Calculated properties

| Crystal | System | Functional | Remark | Result |
|---|---|---|---|---|
| clean Si(001)-2×1, with its top two layers of Ge | neutral S atom on Si's site, 2.36 nm² cell | RPBE//r²SCAN+rVV10 | r2SCAN+rVV10 missed its lab check; may include the trapping of the dopant's carrier | third-layer segregation energy between the dimer rows, referenced to the ninth layer, negative if favourable -0.66 eV; ΔE(9→3) under a dimer row, negative when favorable -1.40 eV; E_seg, 9th → 4th layer, between dimer rows (negative if favorable) -0.22 eV |
| 2×1-reconstructed H-terminated diamond (001) | neutral As atom on C's site, lateral cell area of 1.01 nm² | HSE06-D3(BJ)//r²SCAN+rVV10 | r2SCAN+rVV10 missed its lab check; a carrier lies partly on the slab's underside; its electronic state is in doubt; may include the trapping of the dopant's carrier | third-layer segregation energy between the dimer rows, referenced to the ninth layer, negative if favourable -2.22 eV; ΔE(9→3) under a dimer row, negative when favorable 0.37 eV; E_seg, 9th → 4th layer, between dimer rows (negative if favorable) -1.29 eV; fourth-layer segregation energy under a dimer row, referenced to the ninth layer, negative if favourable 0.76 eV; ΔE(9→6), negative when favorable -0.06 eV |